{"formula": "wurtzite-structure GaN containing 16.7 at.% calcium and 16.7 at.% tin relative to total cations", "case": "stress-free, one quasi-random Ga32Ca8Sn8N48 cell, single domain", "xc": "LDA", "remark": "the same calculation in r2SCAN+rVV10 missed its lab check; the gap is narrow, which makes responses unsure", "33 component of the piezoelectric strain tensor d [pm/V]": 7.2, "31 component of the piezoelectric strain tensor d [pm/V]": -3.4, "15 component of the piezoelectric strain tensor d [pm/V]": -5.6, "d33,f (clamped film, along c) [pm/V]": 4.53}
{"formula": "polar orthorhombic (Pca21) ZrO2 with Er on 6.25% of the cation sites and compensating vacancies on 1.56% of the O sites", "case": "stress-free, one quasi-random Zr30Er2O63 cell, single domain, axis 1 the long one and 3 along the polarization as counted from fluorite", "xc": "LDA", "remark": "not checked against measurements", "33 component of the piezoelectric strain tensor d [pm/V]": -3.4, "31 component of the piezoelectric strain tensor d [pm/V]": 0.8, "32 component of the piezoelectric strain tensor d [pm/V]": -3.4, "15 component of the piezoelectric strain tensor d [pm/V]": -1.0, "24 component of the piezoelectric strain tensor d [pm/V]": 9.6, "d33,f (clamped film, along c) [pm/V]": -4.32}
{"formula": "wurtzite-structure AlN containing 12.5 at.% zinc and 12.5 at.% zirconium relative to total cations", "case": "stress-free, one quasi-random Al36Zn6Zr6N48 cell, single domain", "xc": "GGA-PBEsol", "remark": "the same calculation in r2SCAN+rVV10 missed its lab check", "33 component of the piezoelectric strain tensor d [pm/V]": 14.4, "31 component of the piezoelectric strain tensor d [pm/V]": -5.5, "15 component of the piezoelectric strain tensor d [pm/V]": -3.5, "d33,f (clamped film, along c) [pm/V]": 9.16}
{"formula": "wurtzite AlN with Be on 4.17% of the cation sites and Ge on 4.17% of the cation sites", "case": "stress-free, one quasi-random Al44Be2Ge2N48 cell, single domain", "xc": "r²SCAN", "remark": "the same calculation in r2SCAN+rVV10 missed its lab check", "33 component of the piezoelectric strain tensor d [pm/V]": 4.6, "31 component of the piezoelectric strain tensor d [pm/V]": -1.9, "15 component of the piezoelectric strain tensor d [pm/V]": -2.2, "d33,f (clamped film, along c) [pm/V]": 3.63}
{"formula": "wurtzite AlN with Sr on 8.33% of the cation sites and Zr on 8.33% of the cation sites", "case": "stress-free, one quasi-random Al40Sr4Zr4N48 cell, single domain", "xc": "HSE06", "remark": "the same calculation in r2SCAN+rVV10 missed its lab check", "33 component of the piezoelectric strain tensor d [pm/V]": 7.6, "31 component of the piezoelectric strain tensor d [pm/V]": -3.2, "15 component of the piezoelectric strain tensor d [pm/V]": -4.0, "d33,f (clamped film, along c) [pm/V]": 5.11}
{"formula": "cation-codoped polar orthorhombic Hf0.5Zr0.5O2 containing Sc (6.25% of cation sites) and W (3.12% of cation sites)", "case": "stress-free, one quasi-random Zr15Hf14Sc2WO64 cell, single domain, axis 1 the long one and 3 along the polarization as counted from fluorite", "xc": "r²SCAN", "remark": "not checked against measurements", "33 component of the piezoelectric strain tensor d [pm/V]": -1.9, "31 component of the piezoelectric strain tensor d [pm/V]": -5.5, "32 component of the piezoelectric strain tensor d [pm/V]": -2.2, "15 component of the piezoelectric strain tensor d [pm/V]": -4.5, "24 component of the piezoelectric strain tensor d [pm/V]": 7.3, "d33,f (clamped film, along c) [pm/V]": -3.92}
{"formula": "polar orthorhombic (Pca21) ZrO2 with Sm on 18.8% of the cation sites and compensating vacancies on 4.69% of the O sites", "case": "stress-free, one quasi-random Zr26Sm6O61 cell, single domain, axis 1 the long one and 3 along the polarization as counted from fluorite", "xc": "r²SCAN", "remark": "not checked against measurements; the polar phase is strongly distorted", "33 component of the piezoelectric strain tensor d [pm/V]": 0.9, "31 component of the piezoelectric strain tensor d [pm/V]": -0.9, "32 component of the piezoelectric strain tensor d [pm/V]": -2.1, "15 component of the piezoelectric strain tensor d [pm/V]": 2.5, "24 component of the piezoelectric strain tensor d [pm/V]": 10.0, "d33,f (clamped film, along c) [pm/V]": -0.13}
{"formula": "polar orthorhombic ZrO2 containing Sn on 3.12% of cation sites and uncompensated V_O on 3.12% of O sites", "case": "stress-free, one quasi-random Zr31SnO62 cell, single domain, axis 1 the long one and 3 along the polarization as counted from fluorite", "xc": "r2SCAN+rVV10", "remark": "not checked against measurements", "33 component of the piezoelectric strain tensor d [pm/V]": -3.2, "31 component of the piezoelectric strain tensor d [pm/V]": -3.0, "32 component of the piezoelectric strain tensor d [pm/V]": -4.3, "15 component of the piezoelectric strain tensor d [pm/V]": -4.5, "24 component of the piezoelectric strain tensor d [pm/V]": 8.8, "d33,f (clamped film, along c) [pm/V]": -5.44}
{"formula": "wurtzite-structure GaN containing 33.3 at.% zinc and 16.7 at.% tantalum relative to total cations", "case": "stress-free, one quasi-random Ga24Zn16Ta8N48 cell, single domain", "xc": "r²SCAN", "remark": "the same calculation in r2SCAN+rVV10 missed its lab check", "33 component of the piezoelectric strain tensor d [pm/V]": 7.1, "31 component of the piezoelectric strain tensor d [pm/V]": -2.7, "15 component of the piezoelectric strain tensor d [pm/V]": -2.2, "d33,f (clamped film, along c) [pm/V]": 4.95}
{"formula": "wurtzite GaN with Zn on 4.17% of the cation sites and Nb on 2.08% of the cation sites", "case": "stress-free, one quasi-random Ga45Zn2NbN48 cell, single domain", "xc": "HSE06", "remark": "the same calculation in r2SCAN+rVV10 missed its lab check", "33 component of the piezoelectric strain tensor d [pm/V]": 2.8, "31 component of the piezoelectric strain tensor d [pm/V]": -1.4, "15 component of the piezoelectric strain tensor d [pm/V]": -2.9, "d33,f (clamped film, along c) [pm/V]": 2.08}
{"formula": "polar o-ZrO2 (Pca21) with 12.5% Y on the cation sublattice in adjacent-site clusters and 3.12% compensating vacancies on the O sublattice", "case": "stress-free, Zr28Y4O62 cell, single domain, axis 1 the long one and 3 along the polarization as counted from fluorite", "xc": "LDA", "remark": "not checked against measurements; the polar phase is strongly distorted", "33 component of the piezoelectric strain tensor d [pm/V]": -0.4, "31 component of the piezoelectric strain tensor d [pm/V]": 2.8, "32 component of the piezoelectric strain tensor d [pm/V]": -2.5, "15 component of the piezoelectric strain tensor d [pm/V]": 4.3, "24 component of the piezoelectric strain tensor d [pm/V]": 14.1, "d33,f (clamped film, along c) [pm/V]": -0.50}
{"formula": "polar orthorhombic (Pca21) HfO2 with B on 6.25% of the cation sites and compensating vacancies on 1.56% of the O sites", "case": "stress-free, one quasi-random Hf30B2O63 cell, single domain, axis 1 the long one and 3 along the polarization as counted from fluorite", "xc": "r²SCAN", "remark": "not checked against measurements", "33 component of the piezoelectric strain tensor d [pm/V]": -1.7, "31 component of the piezoelectric strain tensor d [pm/V]": -3.7, "32 component of the piezoelectric strain tensor d [pm/V]": -2.2, "15 component of the piezoelectric strain tensor d [pm/V]": -1.8, "24 component of the piezoelectric strain tensor d [pm/V]": 5.9, "d33,f (clamped film, along c) [pm/V]": -3.34}
{"formula": "Er-doped wurtzite GaN with Er on 25% of cation sites", "case": "stress-free, one quasi-random Ga36Er12N48 cell, single domain", "xc": "HSE06", "remark": "the same calculation in r2SCAN+rVV10 missed its lab check", "33 component of the piezoelectric strain tensor d [pm/V]": 9.9, "31 component of the piezoelectric strain tensor d [pm/V]": -4.3, "15 component of the piezoelectric strain tensor d [pm/V]": -4.0, "d33,f (clamped film, along c) [pm/V]": 6.05}
{"formula": "wurtzite-structure AlN containing 4.17 at.% lithium and 8.33 at.% titanium relative to total cations", "case": "stress-free, one quasi-random Al42Ti4Li2N48 cell, single domain", "xc": "GGA-PBEsol", "remark": "the same calculation in r2SCAN+rVV10 missed its lab check", "33 component of the piezoelectric strain tensor d [pm/V]": 8.4, "31 component of the piezoelectric strain tensor d [pm/V]": -3.3, "15 component of the piezoelectric strain tensor d [pm/V]": -2.9, "d33,f (clamped film, along c) [pm/V]": 5.86}
{"formula": "Be-doped wurtzite ZnO with Be on 50% of cation sites", "case": "stress-free, one quasi-random Zn24Be24O48 cell, single domain", "xc": "LDA", "remark": "the same calculation in r2SCAN+rVV10 missed its lab check; functionals disagree widely", "33 component of the piezoelectric strain tensor d [pm/V]": 4.8, "d33,f (clamped film, along c) [pm/V]": 2.73}
{"formula": "cation-codoped polar orthorhombic ZrO2 containing Sc (12.5% of cation sites) and Nb (12.5% of cation sites)", "case": "stress-free, one quasi-random Zr24Sc4Nb4O64 cell, single domain, axis 1 the long one and 3 along the polarization as counted from fluorite", "xc": "GGA-PBEsol", "remark": "not checked against measurements", "33 component of the piezoelectric strain tensor d [pm/V]": -2.2, "31 component of the piezoelectric strain tensor d [pm/V]": -4.5, "32 component of the piezoelectric strain tensor d [pm/V]": -3.2, "15 component of the piezoelectric strain tensor d [pm/V]": -4.7, "24 component of the piezoelectric strain tensor d [pm/V]": 10.3, "d33,f (clamped film, along c) [pm/V]": -4.53}
{"formula": "wurtzite Al0.83Sc0.17N with Lu on 12.5% of the cation sites", "case": "stress-free, one quasi-random Al34Sc8Lu6N48 cell, single domain", "xc": "LDA", "remark": "the same calculation in r2SCAN+rVV10 missed its lab check", "33 component of the piezoelectric strain tensor d [pm/V]": 22.9, "31 component of the piezoelectric strain tensor d [pm/V]": -8.5, "15 component of the piezoelectric strain tensor d [pm/V]": -2.9, "d33,f (clamped film, along c) [pm/V]": 11.96}
{"formula": "Sc-substituted wurtzite ZnO (cation-site fraction 4.17%) with compensating cation vacancies (cation-site fraction 2.08%)", "case": "stress-free, one quasi-random Zn45Sc2O48 cell, single domain", "xc": "r2SCAN+rVV10", "remark": "this method missed its lab check; functionals disagree widely", "33 component of the piezoelectric strain tensor d [pm/V]": 23.5, "d33,f (clamped film, along c) [pm/V]": 12.01}
{"formula": "cation-codoped polar orthorhombic ZrO2 containing Zn (3.12% of cation sites) and W (3.12% of cation sites)", "case": "stress-free, one quasi-random Zr30ZnWO64 cell, single domain, axis 1 the long one and 3 along the polarization as counted from fluorite", "xc": "r2SCAN+rVV10", "remark": "not checked against measurements", "33 component of the piezoelectric strain tensor d [pm/V]": -2.7, "31 component of the piezoelectric strain tensor d [pm/V]": -4.6, "32 component of the piezoelectric strain tensor d [pm/V]": -3.1, "15 component of the piezoelectric strain tensor d [pm/V]": -3.8, "24 component of the piezoelectric strain tensor d [pm/V]": 8.4, "d33,f (clamped film, along c) [pm/V]": -4.97}
{"formula": "wurtzite-structure GaN containing 4.17 at.% zinc and 4.17 at.% hafnium relative to total cations", "case": "stress-free, one quasi-random Ga44Zn2Hf2N48 cell, single domain", "xc": "LDA", "remark": "the same calculation in r2SCAN+rVV10 missed its lab check", "33 component of the piezoelectric strain tensor d [pm/V]": 3.4, "31 component of the piezoelectric strain tensor d [pm/V]": -1.7, "15 component of the piezoelectric strain tensor d [pm/V]": -3.5, "d33,f (clamped film, along c) [pm/V]": 2.40}
{"formula": "polar orthorhombic (Pca21) Hf0.5Zr0.5O2 with Sr on 6.25% of the cation sites and compensating vacancies on 3.12% of the O sites", "case": "stress-free, one quasi-random Hf15Zr15Sr2O62 cell, single domain, axis 1 the long one and 3 along the polarization as counted from fluorite", "xc": "r²SCAN", "remark": "not checked against measurements", "33 component of the piezoelectric strain tensor d [pm/V]": -1.8, "31 component of the piezoelectric strain tensor d [pm/V]": -2.2, "32 component of the piezoelectric strain tensor d [pm/V]": -3.9, "15 component of the piezoelectric strain tensor d [pm/V]": -5.4, "24 component of the piezoelectric strain tensor d [pm/V]": 6.0, "d33,f (clamped film, along c) [pm/V]": -3.72}
{"formula": "Hf-substituted wurtzite AlN (cation-site fraction 6.25%) with compensating cation vacancies (cation-site fraction 2.08%)", "case": "stress-free, one quasi-random Al44Hf3N48 cell, single domain", "xc": "HSE06", "remark": "the same calculation in r2SCAN+rVV10 missed its lab check", "33 component of the piezoelectric strain tensor d [pm/V]": 7.2, "31 component of the piezoelectric strain tensor d [pm/V]": -2.7, "15 component of the piezoelectric strain tensor d [pm/V]": -2.9, "d33,f (clamped film, along c) [pm/V]": 5.34}
{"formula": "polar orthorhombic (Pca21) Hf0.5Zr0.5O2 with Mn on 3.12% of the cation sites and compensating vacancies on 1.56% of the O sites", "case": "stress-free, one quasi-random Zr16Hf15MnO63 cell, single domain, axis 1 the long one and 3 along the polarization as counted from fluorite", "xc": "r2SCAN+rVV10", "remark": "not checked against measurements", "33 component of the piezoelectric strain tensor d [pm/V]": -2.0, "31 component of the piezoelectric strain tensor d [pm/V]": -2.1, "32 component of the piezoelectric strain tensor d [pm/V]": -2.7, "15 component of the piezoelectric strain tensor d [pm/V]": -2.4, "24 component of the piezoelectric strain tensor d [pm/V]": 7.7, "d33,f (clamped film, along c) [pm/V]": -3.51}
{"formula": "Sc-doped wurtzite AlN with Sc on 8.33% of cation sites", "case": "stress-free, one quasi-random Al44Sc4N48 cell, single domain", "xc": "r²SCAN", "33 component of the piezoelectric strain tensor d [pm/V]": 7.0, "31 component of the piezoelectric strain tensor d [pm/V]": -2.8, "15 component of the piezoelectric strain tensor d [pm/V]": -2.4, "d33,f (clamped film, along c) [pm/V]": 5.12}